Calculated properties

YRh2B (yttrium rhodium boride) (space group P6222)
functional: r²SCAN
density: 8.23 g cm⁻³
decomposition energy ΔE_d (compound minus competing phases): 39 meV per atom
E_coh per atom: 6.07 eV per atom
DOS at E_F: 0.50 per eV per atom

Tl2ThCl6 (thallium thorium chloride) (space group Fd-3m)
functional: GGA-PBE
ΔH_f: -1.70 eV per atom